| Crystal | Space group | System | Functional | Remark | Energy of formation [eV per atom] |
|---|---|---|---|---|---|
| C2P2Ti3V | P-3m1 | - | r2SCAN+rVV10 | doubtful: it includes the strain energy of another functional's geometry | -1.1 |
| PtSeTe | P-3m1 | - | r2SCAN+rVV10 | - | -0.4 |
| AlOSbZn | P4/nmm | - | mBEEF | doubtful: it includes the strain energy of another functional's geometry | -1.0 |
| Rh3Ni5 | Cmmm | - | TM | doubtful: it includes the strain energy of another functional's geometry | 0.1 |
| Rh6Ta7 | R-3m | - | vdW-DF | doubtful: it includes the strain energy of another functional's geometry | -0.4 |
| InB3N2As2 | Pmm2 | - | PET-MAD-S 1.6+D3(BJ) (machine-learned potential) | - | 0.2 |
| Co4GeSi3V2 | Amm2 | - | DFT (PBEsol) | doubtful | -0.3 |
| Al4As3P | Amm2 | - | DFT (r2SCAN) | - | -0.7 |
| Ge2NbTa2Zr | P4mm | - | hybrid DFT (HSE06) | doubtful: it includes the strain energy of another functional's geometry | -0.6 |
| Pd2AuCuSn4 | P-3m1 | - | LAK | doubtful: it includes the strain energy of another functional's geometry | -0.1 |
| CuO3Y | Pbcm | - | LAK | doubtful: it includes the strain energy of another functional's geometry | -2.4 |
| Ga6IrTeSe | P-62c | - | DFT (r2SCAN) | - | -0.1 |
| Ca2NiN2 | C2/m | - | PET-OMat-S (machine-learned potential) | - | -0.6 |
| CdGeIn2O5 | P3m1 | - | hybrid DFT (HSE06) | doubtful: it includes the strain energy of another functional's geometry | -1.1 |
| Hf3O8Ti | I-42m | - | hybrid DFT (HSE06) | - | -3.5 |
| HgPb2S4Sn | Pmm2 | - | SevenNet-0 (machine-learned potential) | - | -0.4 |
| C2InSc4Sn | P-6m2 | - | PET-OMAD-S (machine-learned potential) | - | -0.7 |
| Rh7Au2 | P-31m | - | DFT (LDA) | - | 0.1 |
| AlBiO6Sr2 | I4/m | - | MS2 | doubtful: it includes the strain energy of another functional's geometry | -2.4 |
| Cu5Ir | P4/mmm | - | r2SCAN+rVV10 | doubtful: it includes the strain energy of another functional's geometry | 0.1 |
| Al8Ir3Pt2Rh3 | Fmm2 | 43% unlike-species pairs, Fmm2 ordering | rev-vdW-DF2 | doubtful: it includes the strain energy of another functional's geometry | -0.9 |
| HfS2Se2Zr | P2/m | - | SevenNet-0 (machine-learned potential) | doubtful: it includes the strain energy of another functional's geometry | -1.4 |
| CoPd3 | P4/nmm | - | PET-OMat-S (machine-learned potential) | - | 0.0 |
| Cr2NbW | Fm-3m | - | RPA@r2SCAN | - | 0.0 |